gas-phase dissociation n-C3F7 → C3F6 + F, parent molecule: heptafluoropropyl radical / ωB97M-V//ωB97X-D3(BJ) (remark: not checked against measurements) / bond dissociation energy at 0 K 2.51 eV
Al/Ni-terminated NiAl(110) with one Al atom 2.1 Å below the surface replaced by Ru / BEEF-vdW on rescaled rev-vdW-DF2 geometries (remark: the same calculation in rev-vdW-DF2 missed its lab check on pure metals) / substitution energy (Ru taken from solid Ru, Al returned to solid Al) 1.83 eV / segregation energy (from the like site 4.2 Å deep, negative if this site is favored) -0.17 eV
Pt2Si3 (P63/mmc) / optB88-vdW//rev-vdW-DF2 (remark: not checked against measurements; has imaginary modes) / harmonic free energy of formation at 200 °C -0.449 eV/atom / harmonic free energy of formation at 300 °C -0.453 eV/atom / harmonic free energy of formation at 400 °C -0.457 eV/atom
ZnO (hexagonal, P63mc) with 6.25% B occupancy on the Zn site (2.6×10²¹ cm⁻³), periodically repeated neutral dopants, lattice constants fixed at the undoped r2SCAN values, no SOC / HSE06 on r²SCAN geometries (remark: not checked against measurements) / spectral weight kept by the unfolded band (at the Fermi surface) 65 % / share of the band on B (at the Fermi surface) 3.1 % / share of the band on the replaced atom before doping (at the Fermi surface) 2.7 %
a free-standing (100) film of 8 cation layers cut from rock salt (Fm-3m) MgO, at +2% biaxial strain, bare / one-shot HSE06 on r²SCAN+rVV10 orbitals and geometries (remark: not checked against measurements; the k-mesh can miss a band edge) / electron affinity (from the bulk band edge, mean of both faces) -0.04 eV
methylated amorphous SiO2 with 2.8 × 10¹⁴ Si-CH3/cm² and 1.4 × 10¹⁴ OH/cm² (SiOCH model), reaction C5H10F3OSi* + H* → C5H11F3OSi at a full inhibitor layer of (dimethylamino)dimethyl(3,3,3-trifluoropropyl)silane (bound by SiMe2(C2H4CF3)(NMe2) + H* → SiC5H10F3* + C2H7N; 0.7 per nm²), surface cell area 1.45 nm² / ωB97M-V//r²SCAN+rVV10 (remark: r2SCAN+rVV10 missed its lab check on layers' densities and losses; a higher saddle may lie on the way; from a constrained structure, not a true saddle; one patch of a glass that a learned potential made; the saddle may be that of another motion; the slab may have a lower form) / activation barrier 6.08 eV
monoclinic HfO2 (P21/c), Si on Hf's site next to a vacancy of Hf, charge -3, spin 1/2, about C1 symmetry, nucleus: Hf with 7 O at 2.04 to 2.27 Å, 4.28 Å from the atom with the most spin / PBEsol on HSE06 geometries (remark: the isotropic part lacks core polarization) / isotropic ¹⁷⁷Hf hyperfine coupling a 1.54 MHz / axial ¹⁷⁷Hf hyperfine coupling b (A∥ = a + 2b) 0.58 MHz
polar Pca2₁ phase of ZrO2 with 3.12 cat.% Mg and compensating vacancies on 1.56% of O sites, epitaxially strained to the (111) plane of the polar phase at -1% biaxial strain, in its own lowest-energy orientation, single Zr31MgO63 SQS / LDA (remark: not checked against measurements) / energy relative to the polar Pca21 film 0.0 meV per formula unit
the reaction hfac* → CF3C(O)CC(CF3)O* + H* on Rh(111), hfac: hexafluoroacetylacetonate / rev-vdW-DF2 (remark: not checked against measurements) / reaction energy (each species adsorbed separately) 0.19 eV
amorphous In-Ga-Zn-O (In:Ga:Zn = 5:1:6), O atom (bonded to 3 In and 1 Zn; 3.50 Å from the defect) at interstitial H (charge +1; as a hydroxyl; nearest metals In at 2.5 Å, In at 2.7 Å, In at 2.7 Å, Zn at 2.8 Å and Zn at 3.0 Å) / HSE06 on r²SCAN geometries (remark: such values missed their lab check; a learned potential made the glass) / quadrupole coupling C_Q of ¹⁷O 2.43 MHz
brookite TiO2 with 1 Pb for Ti and 1 O vacancy in 8 formula units, lowest arrangement found, stress-free / LDA (remark: the same calculation in r2SCAN+rVV10 missed its lab check; the rutile cell is partly reconstructed; the brookite cell is partly reconstructed; these methods wrongly put other TiO2 phases below rutile; the brookite cell's phonons weren't tested) / energy relative to the rutile phase -8.0 meV per formula unit
Ir(CH2CHCH2)3(a) → Ir(CH2CHCH2)2(CH2CHCH)(a) + H(a) on the Ir(111) facet / harmonic transition-state theory on r²SCAN+rVV10//rev-vdW-DF2 (remark: the same calculation in rev-vdW-DF2 missed its lab check on barriers; the barrier may be too low, as DFT didn't follow the whole path; no saddle, as the path falls straight to the products) / log10 of the forward rate constant in s⁻¹ (200 °C) 10.2 / log10 of the forward rate constant in s⁻¹ (300 °C) 10.5 / log10 of the forward rate constant in s⁻¹ (400 °C) 10.7 / log10 of the backward rate constant in s⁻¹ (300 °C, per site at unit coverages) -15.9 / log10 of the reaction probability per collision from the gas (300 °C) 0.0
fluorinated bixbyite In2O3(111), F areal density 3.4 × 10¹⁴ cm⁻², reaction In(Me2amd)2* + F* → In vacancy + InF(Me2amd)2(g) (Me2amd = N,N'-dimethylacetamidinate) at a top In atom (originally bonded to 3 O and 3 F), 1.78 nm² supercell / RPBE//r²SCAN+rVV10 (remark: not checked against measurements; a state may be metastable) / desorption energy of the etch product 0.31 eV
molybdenum monophosphide (MoP) (P-6m2), isolated 0.65 nm thick (11-20) slab, 4-atomic-layer-thick film / RPBE on rescaled r²SCAN geometries (remark: not checked against measurements) / excess energy over the bulk crystal (0 K) 0.600 eV/atom / excess energy per nominal surface area (0 K) 2.13 J/m²
a-InGaZnO4 (cooling rate 3 K/ps), Zn atom (neighbours O at 1.90, 1.90 and 2.02 Å; nearest metal Zn at 3.00 Å; 1.75 Å from the defect) at an O vacancy (charge +1; the missing O was bonded to 2 In, 1 Ga and 1 Zn; nearest metals Zn at 1.8 Å, In at 2.0 Å, Ga at 2.1 Å, In at 3.1 Å and Ga at 3.6 Å) / HSE06 on r²SCAN geometries (remark: not checked against measurements; a learned potential made the glass; it may ionize in a larger cell; the isotropic part lacks core polarization; this form is never the stable one in HSE06) / isotropic ⁶⁷Zn hyperfine coupling 89.0 MHz / principal ⁶⁷Zn hyperfine value (smallest in size) 79.0 MHz / principal ⁶⁷Zn hyperfine value (middle in size) 86.0 MHz / principal ⁶⁷Zn hyperfine value (largest in size) 102 MHz
multilayer MoSe2 with 4 layers in an AbA–CaC–BcB–CbC arrangement, atomic planes listed from the bottom, A/B/C for anions and a/b/c for cations / LDA (remark: not checked against measurements) / spacing between the facing atomic planes of layers 1 and 2 (from the bottom) 3.041 Å / spacing between the facing atomic planes of layers 2 and 3 (from the bottom) 3.047 Å / spacing between the facing atomic planes of layers 3 and 4 (from the bottom) 3.047 Å
amorphous Al2O3 with 7.2 OH per 100 Å² of surface, bis(ethylcyclopentadienyl)ruthenium adsorbed on a full inhibitor layer of acetylacetone (enol) (bound by Hacac + OH* → C5H7O2* + H2O; 3.6 per nm²), surface cell area 1.11 nm² / transition-state theory on r²SCAN+rVV10 (remark: not checked against measurements; crowded by its periodic images; one patch of a glass that a learned potential made; the slab has a lower form; with estimated vibrations) / Arrhenius activation energy of molecular desorption (250 °C) 0.60 eV / log10 of the prefactor of molecular desorption in s⁻¹ (250 °C) 18.2 / log10 of the rate constant of molecular desorption in s⁻¹ (150 °C) 11.1 / log10 of the rate constant of molecular desorption in s⁻¹ (250 °C) 12.5
Mo(CO)5⁻ formation from gaseous Mo(CO)5(PH3) by electron-induced dipolar dissociation with loss of PH3⁺ / ωB97M-V//ωB97X-D3(BJ) (remark: not checked against measurements) / thermochemical threshold energy at 0 K 9.44 eV
anatase TiO2 with 2 Nd for Ti and 1 O vacancy in 12 formula units, lowest arrangement found, stress-free, space group P1, the ideal anatase cell's axes a ≤ b, single domain at 0 K and fixed strain / r²SCAN+rVV10 with PBEsol's Born charges and ε∞ (remark: this method missed its lab check; the anatase cell is partly reconstructed) / lowest principal static permittivity 20.1 / middle principal static permittivity 25.7 / highest principal static permittivity 30.7
aqueous Si–O hydrolysis (cluster: Si(OH)2F-OSiH3, model for: SiO2, reagent: H2O, assisting species: HF), explicit solvation by 3 further H2O, 1 mol dm⁻³ etchant, by an associative mechanism / LC-ωPBE-D3(BJ)/SMD//B3LYP-D4 (remark: this method missed its lab check) / Gibbs energy barrier at 25 °C (largest rise from the reactants or any minimum reached first) 66.1 kJ/mol / log10 of the Eyring rate per bond in s⁻¹ (25 °C, 1 mol/L of etchant) 1.2
SiN adsorbed on the Mo(110) surface / rev-vdW-DF2 / net Bader charge on the adsorbate -1.09 e / work function change on adsorption (one adsorbate per 1.12 nm²) 0.03 eV / highest harmonic wavenumber of the adsorbate 618 cm-1
a free-standing (0001) film of 6 cation layers cut from α (corundum, R-3c) Ga2O3, indexed on a 5.0 × 5.0 × 13.4 Å cell, with 1 HF taken up on each face per 22 Å² cell / r²SCAN on r²SCAN+rVV10 geometries (remark: not checked against measurements) / surface energy (mean of both faces, relative to the crystal and free HF at 0 K) 0.1 J/m2 / energy relative to the bulk β (C2/m) phase and free HF at 0 K 59.5 meV per cation / energy of the crystal that it was cut from relative to the bulk β (C2/m) phase 28.6 meV per cation / energy change from the bare film (per HF taken up, negative if favorable) -1.513 eV
fragmentation of adsorbed CH3NH2 into CH3 and NH2 adspecies on Si-terminated Mo3Si(110) / r²SCAN+rVV10//rev-vdW-DF2 (remark: not checked against measurements) / reaction energy (each species adsorbed separately) -0.50 eV
elemental silicon (Si), monovacancy complexed with the H interstitial, charge 0, spin 1/2, about Cs symmetry, nucleus: Si with 3 Si at 2.35 to 2.49 Å, 3.72 Å from the atom with the most spin, mean of 2 alike / PBEsol on HSE06 geometries (remark: the isotropic part lacks core polarization) / isotropic ²⁹Si hyperfine coupling a -32.0 MHz / axial ²⁹Si hyperfine coupling b (A∥ = a + 2b) -2.15 MHz